At the LDA level, hexagonal vanadium monoselenide in P6₃mc, no. 186 shows a N(E) within ~0.2 eV of EF of 0.736 states/eV per atom, a mean Fermi speed of 2.609 10⁵ m/s, an electron spin polarization in an energy window around EF of 80.90 % and a maximum spin magnetic moment on a single atom of 2.902 μ_B. At the GGA-PBEsol level, hcp cadmium metal shows a N(E) within ~0.2 eV of EF of 0.284 states/eV per atom and a mean Fermi speed of 11.84 10⁵ m/s. According to WC+SOC, cubic Pt₃Ag in Pm-3m, no. 221 (constrained to the Pt₃Zn lattice) (remark: doubtful) has a N(E) within ~0.2 eV of EF of 0.882 states/eV per atom. According to LDA (VWN), AuCuSn2 in P-3m1 (+3% uniaxial strain along [0001], other dimensions held) has a N(E) within ~0.2 eV of EF of 0.339 states/eV per atom and a mean Fermi speed of 10.98 10⁵ m/s.